First-principles data

solid Ru(C17H29)(CO)2H (C17H29 has SMILES CC(C)c1c[c-](C(C)C)c(C(C)C)c1C(C)C) (C2/c molecular crystal, primitive cell of 4 formula units, disorder represented by an ordered model) was studied in r²SCAN+rVV10//rev-vdW-DF2 (remark: the same calculation in rev-vdW-DF2 missed its lab check on differences between like compounds; melting and decomposition are ignored), where its log₁₀(P<sub>sat</sub>/Pa) at 25 °C equals -3.5, its log₁₀(P<sub>sat</sub>/Pa) at 75 °C equals -0.5, its log₁₀(P<sub>sat</sub>/Pa) at 125 °C equals 1.7, its log₁₀(P<sub>sat</sub>/Pa) at 175 °C equals 3.4 and its temperature giving 1 Torr saturation vapor pressure over the solid equals 409 K.
solid MgNb2(C2H6O)2(OEt)12 (C2H6O has SMILES CCO) (molecular crystal, space group P-1, 1 formula unit per primitive cell, an ordered model of a disordered crystal) was studied in PBE0-D4//rev-vdW-DF2 (remark: the same calculation in rev-vdW-DF2 missed its lab check on differences between like compounds; melting and decomposition are ignored; this method overstates metal-organics' vapor pressures, on average over tenfold), where its log₁₀(P<sub>sat</sub>/Pa) at 25 °C equals -0.4, its log₁₀(P<sub>sat</sub>/Pa) at 125 °C equals 5.4, its log₁₀(P<sub>sat</sub>/Pa) at 175 °C equals 7.3, its log₁₀(P<sub>sat</sub>/Pa) at 225 °C equals 8.8 and its temperature giving 1 Torr saturation vapor pressure over the solid equals 335 K.
solid Ga2(C7H17N2O)2(Me)4 (C7H17N2O has SMILES CN(C)CC([O-])CN(C)C) (ordered model of a disordered molecular crystal, space group P-1, Z = 1 (primitive cell), hypothetical packing from the In analogue) was studied in r²SCAN-D4//rev-vdW-DF2 (remark: the same calculation in rev-vdW-DF2 missed its lab check on differences between like compounds; melting and decomposition are ignored; this method overstates metal-organics' vapor pressures, on average over tenfold), where its log₁₀(P<sub>sat</sub>/Pa) at 25 °C equals -2.3, its log₁₀(P<sub>sat</sub>/Pa) at 75 °C equals 0.5, its log₁₀(P<sub>sat</sub>/Pa) at 125 °C equals 2.6, its log₁₀(P<sub>sat</sub>/Pa) at 175 °C equals 4.2 and its temperature giving 1 Torr saturation vapor pressure over the solid equals 386 K.
solid indium 2,4-pentanedionate (In(C5H7O2)3) (molecular solid, P21/c, 4 f.u. per primitive cell, assumed isostructural with the chromium analogue) was studied in PBE0-D4//rev-vdW-DF2 (remark: the same calculation in rev-vdW-DF2 missed its lab check on differences between like compounds; melting and decomposition are ignored; this method overstates metal-organics' vapor pressures, on average over tenfold; a very soft mode may overstate the entropy and pressure), where its log₁₀(P<sub>sat</sub>/Pa) at 25 °C equals -1.1, its log₁₀(P<sub>sat</sub>/Pa) at 75 °C equals 2.0, its log₁₀(P<sub>sat</sub>/Pa) at 125 °C equals 4.4 and its log₁₀(P<sub>sat</sub>/Pa) at 175 °C equals 6.1.
Within rev-vdW-DF2, solid Ni(tBu-dad)2 (molecular crystal, space group P21/c) (remark: this method missed its lab check on differences between like compounds; melting and decomposition are ignored; this method overstates metal-organics' vapor pressures, on average over tenfold; this functional's sublimation energies depend on the pseudopotentials) is found to have a log₁₀(P<sub>sat</sub>/Pa) at 25 °C of -5.1, a log₁₀(P<sub>sat</sub>/Pa) at 125 °C of 0.4, a log₁₀(P<sub>sat</sub>/Pa) at 175 °C of 2.2, a log₁₀(P<sub>sat</sub>/Pa) at 225 °C of 3.6 and a temperature giving 1 Torr saturation vapor pressure over the solid of 447 K.
Within rev-vdW-DF2, solid Cu(C13H25N2)(C8H18Si2) (C13H25N2 has SMILES CC(=CC(C)=NCC(C)C)[N-]CC(C)C, C8H18Si2 has SMILES C[Si](C)(C)C#C[Si](C)(C)C) (molecular solid, P-1, 2 f.u. per primitive cell) (remark: this method missed its lab check on differences between like compounds; melting and decomposition are ignored; this method overstates metal-organics' vapor pressures, on average over tenfold; a very soft mode may overstate the entropy and pressure; this functional's sublimation energies depend on the pseudopotentials) is found to have a log₁₀(P<sub>sat</sub>/Pa) at 100 °C of -0.7 and a log₁₀(P<sub>sat</sub>/Pa) at 150 °C of 1.6.
solid Bi(iPr)3 (molecular crystal, space group Pc, 2 formula units per primitive cell) was studied in rev-vdW-DF2 (remark: this method missed its lab check on differences between like compounds; melting and decomposition are ignored; this method overstates metal-organics' vapor pressures, on average over tenfold; the crystal's vibrations may need more k-points; this functional's sublimation energies depend on the pseudopotentials), where its log₁₀(P<sub>sat</sub>/Pa) at -25 °C equals -0.6, its log₁₀(P<sub>sat</sub>/Pa) at 25 °C equals 2.2, its log₁₀(P<sub>sat</sub>/Pa) at 75 °C equals 4.2 and its temperature giving 1 Torr saturation vapor pressure over the solid equals 296 K.
solid Mn2(C8H6)(CO)6 (C8H6 has SMILES C1=CC2=CC=CC2=C1) (molecular crystal, space group P-1, 1 formula unit per primitive cell) was studied in rev-vdW-DF2 (remark: this method missed its lab check on differences between like compounds; melting and decomposition are ignored; this method overstates metal-organics' vapor pressures, on average over tenfold; this functional's sublimation energies depend on the pseudopotentials), where its log₁₀(P<sub>sat</sub>/Pa) at 25 °C equals -3.2, its log₁₀(P<sub>sat</sub>/Pa) at 75 °C equals -0.2, its log₁₀(P<sub>sat</sub>/Pa) at 125 °C equals 2.0, its log₁₀(P<sub>sat</sub>/Pa) at 175 °C equals 3.8 and its temperature giving 1 Torr saturation vapor pressure over the solid equals 400 K.
Within PBE0-D4//rev-vdW-DF2, solid Os(C7H7O)(C5H5) (C7H7O has SMILES CC([O-])=C1C=CC=C1) (molecular solid, P21/c, 4 f.u. per primitive cell, assumed isostructural with the ruthenium analogue) (remark: the same calculation in rev-vdW-DF2 missed its lab check on differences between like compounds; melting and decomposition are ignored; this method overstates metal-organics' vapor pressures, on average over tenfold) is found to have a log₁₀(P<sub>sat</sub>/Pa) at 25 °C of -1.0, a log₁₀(P<sub>sat</sub>/Pa) at 75 °C of 1.5, a log₁₀(P<sub>sat</sub>/Pa) at 125 °C of 3.4, a log₁₀(P<sub>sat</sub>/Pa) at 175 °C of 4.8 and a temperature giving 1 Torr saturation vapor pressure over the solid of 363 K.
Within r²SCAN+rVV10//rev-vdW-DF2, solid La(C5HMe4)3 (C5HMe4 has SMILES Cc1c(C)c(C)[cH-]c1C) (molecular solid, R-3, 2 f.u. per primitive cell, assumed isostructural with the cerium analogue) (remark: the same calculation in rev-vdW-DF2 missed its lab check on differences between like compounds; melting and decomposition are ignored) is found to have a log₁₀(P<sub>sat</sub>/Pa) at 25 °C of -9.9, a log₁₀(P<sub>sat</sub>/Pa) at 200 °C of 0.1, a log₁₀(P<sub>sat</sub>/Pa) at 250 °C of 1.7, a log₁₀(P<sub>sat</sub>/Pa) at 300 °C of 3.1 and a temperature giving 1 Torr saturation vapor pressure over the solid of 537 K.
Within PBE0-D4//rev-vdW-DF2, solid Bi2(Et)4 (molecular solid, P21/c, 2 f.u. per primitive cell) (remark: the same calculation in rev-vdW-DF2 missed its lab check on differences between like compounds; melting and decomposition are ignored; this method overstates metal-organics' vapor pressures, on average over tenfold) is found to have a log₁₀(P<sub>sat</sub>/Pa) at 0 °C of -0.5, a log₁₀(P<sub>sat</sub>/Pa) at 25 °C of 1.0, a log₁₀(P<sub>sat</sub>/Pa) at 50 °C of 2.3, a log₁₀(P<sub>sat</sub>/Pa) at 100 °C of 4.4 and a temperature giving 1 Torr saturation vapor pressure over the solid of 319 K.
solid Ga(C8H14NO)(NMe2)2 (C8H14NO has SMILES CC([O-])=CC(C)=NC(C)C) (molecular solid, P21/c, 4 f.u. per primitive cell) was studied in r²SCAN+rVV10//rev-vdW-DF2 (remark: the same calculation in rev-vdW-DF2 missed its lab check on differences between like compounds; melting and decomposition are ignored), where its log₁₀(P<sub>sat</sub>/Pa) at 25 °C equals -2.7, its log₁₀(P<sub>sat</sub>/Pa) at 50 °C equals -1.0, its log₁₀(P<sub>sat</sub>/Pa) at 100 °C equals 1.6, its log₁₀(P<sub>sat</sub>/Pa) at 150 °C equals 3.6 and its temperature giving 1 Torr saturation vapor pressure over the solid equals 385 K.